DFT results

We ran r2SCAN with HSE06 band edges on lead at the titanium position in tausonite (SrTiO₃) (Δμi = 0 for all elements, relative to the elemental phases) (remark: not checked against measurements) and found that its energy of defect formation with the Fermi level at the gap centre is 8.52 eV and its equilibrium charge state for a mid-gap Fermi level is 0.00 e.
When interstitial Ni in Dy2O3 (Ia-3) (with the pure elements as reservoirs) is calculated with r2SCAN with HSE06 band edges (remark: a lower state may be missing; the guest's 4f shell is frozen; not checked against measurements), the energy of defect formation with the Fermi level at the gap centre is 2.27 eV and the equilibrium charge state for a mid-gap Fermi level is 2 e.
We ran HSE06 on erbium at the indium position in In₃AlAs₄ (indium aluminum arsenide) (P-43m, no. 215) (atomically ordered alloy, each species in equilibrium with its pure elemental phase) (remark: the guest's 4f shell is frozen; not checked against measurements) and found that its energy of defect formation with the Fermi level at the gap centre is -1.14 eV, its equilibrium charge state for a mid-gap Fermi level is 0.00 e and its charge-state 0 formation energy (EF at the VB maximum) is -1.14 eV.
When arsenic at the phosphorus position in Ga₃AlP₄ (gallium aluminum phosphide) (P-43m, no. 215) (atomically ordered alloy, each species in equilibrium with its pure elemental phase) is calculated with HSE06 (remark: not checked against measurements), the energy of defect formation with the Fermi level at the gap centre is 0.23 eV, the equilibrium charge state for a mid-gap Fermi level is 0.00 e and the charge-state 0 formation energy (EF at the VB maximum) is 0.23 eV.